First-principles data

1. Ti4CN(111) surface (#14): r2SCAN vacuum work function 2.86 eV
2. Pd13Te2(40-1) surface (#12): r2SCAN vacuum work function 4.95 eV
3. Nb4NiGe (P4/mcc), (100) surface, no spin: r2SCAN vacuum work function 4.25 eV
4. Zr2GeTe(10-10) surface (#194): r2SCAN vacuum work function 3.95 eV
5. Ho2RuZn3(11-23) surface (#166): r2SCAN vacuum work function 3.49 eV
6. Ta3Al (Cmcm), (221) surface: r2SCAN vacuum work function 4.64 eV
7. LiTiGa6(001) surface (#123): r2SCAN vacuum work function 3.11 eV
8. PtIrTe3(0001) surface (#166): r2SCAN+D4 vacuum work function 5.18 eV
9. Zr2CuSi2 (C2/m), (10-1) surface: r2SCAN vacuum work function 3.81 eV
10. MgTaN2(100) surface (#141): r2SCAN vacuum work function 2.22 eV
11. MnAu5 (Pmmn), (001) surface: r2SCAN vacuum work function 4.82 eV
12. Ta5GaSn2(100) surface (#140): r2SCAN vacuum work function 3.79 eV
13. Ca3Au2Bi2 (Cmmm), (151) surface: r2SCAN vacuum work function 3.51 eV
14. Zr5AlSn2 (I4/mcm), (110) surface: r2SCAN vacuum work function 4.25 eV
15. AlHf3N2(10-10) surface (#194): r2SCAN vacuum work function 3.41 eV
16. Ti2ZnN (Cmcm), (010) surface: r2SCAN+rVV10 vacuum work function 4.76 eV
17. LuMn3B2(30-31) surface (#191): r2SCAN vacuum work function 3.81 eV
18. Ta3Te2(10-10) surface (#155): r2SCAN vacuum work function 3.79 eV
19. Nb3Si2(201) surface (#127): r2SCAN vacuum work function 4.46 eV
20. Hf5Al3N(11-20) surface (#193): r2SCAN vacuum work function 4.53 eV
21. lacunar spinel AlMo4S8(100) surface (#216): PBEsol vacuum work function 5.03 eV
22. Ac2Ga2Te(01-15) surface (#166): r2SCAN+rVV10 vacuum work function 3.20 eV
23. Lu2BC2 (I4/mmm), (211) surface: r2SCAN vacuum work function 2.80 eV
24. Co4Ni3(10-10) surface (#176): r2SCAN+rVV10 vacuum work function 4.61 eV
25. BaPdCd2(010) surface (#63): r2SCAN vacuum work function 2.21 eV
26. Nb5GaSb2(110) surface (#140): r2SCAN vacuum work function 4.29 eV
27. Zr4In5(100) surface (#139): r2SCAN vacuum work function 3.67 eV
28. β-Tb(211) surface: r2SCAN vacuum work function 3.23 eV; vs lab value: Tb (hcp, P63/mmc): work function = 3.09 eV (photoelectric)
29. SrCaTl(112) surface (#62): r2SCAN vacuum work function 2.93 eV
30. Zr2Nb2C3(001) surface (#12): r2SCAN+rVV10 vacuum work function 3.68 eV
31. CrB-type ZrPd(001) surface: r2SCAN+rVV10 vacuum work function 4.03 eV
32. Ac5Pd2O12(310) surface (#12): r2SCAN vacuum work function 5.26 eV